Computed values

Within r²SCAN+U, the manganese fluoride MnF4 in I41md, No. 109 (element: Li) is found to have an average lithium insertion voltage of 5.54 V and a specific capacity Q at full Li insertion of 100 mAh/g.
Within r²SCAN+U, Ba1 Ge2 Ni2 O8 in P-1, No. 2 (element: Li) is found to have an average lithium insertion voltage of 3.94 V and a specific capacity Q at full Li insertion of 99 mAh/g.